Simulation summary

With r2SCAN, we obtain for triclinic barium tetraphosphate (P1, triclinic) an electron effective mass mn* (density of states) of 0.51 m0, an effective conduction band density of states (300 K) of 9.2e+18 per cm³, an energy separation to the next conduction band of 0.84 eV, an effective mass of a hole (m*h) of 20 m0, a DOS effective mass m*_DOS (holes) of 19 m0 and a 300 K effective density of valence-band states NV of 2.1e+21 per cm³. Calculations on monoclinic FeCo2ZnC (C2/m, monoclinic) with HSE06 yield a calculated VBM–CBM gap of 0.0 eV.